Al2NP (space group Pmn21); HSE03; calculated energy gap: 0.9 eV
ordered Sn2.5Si0.5N4 (space group R-3m); r²SCAN; calculated energy gap: 0.9 eV
HfNbMnCo (space group F-43m); GGA-PBEsol; calculated energy gap: 0.0 eV
Ir2Cu3(10-11) surface (space group R-3m), slab thickness = 6.9 Å; HISS; calculated energy gap: 0.0 eV
Ni3Cu4(001) surface (space group C2/m), slab thickness = 15.6 Å; r²SCAN; calculated energy gap: 0.0 eV
ordered In2Se0.5S0.5 (space group Pm); r²SCAN; calculated energy gap: 0.0 eV
Sc4Co2Au (space group R-3m), (0001) surface, 21.3 Å film; HSE; calculated energy gap: 0.0 eV
Fe7Si(100) surface (space group I4/mmm), slab thickness = 7.9 Å; HSE; calculated energy gap: 0.0 eV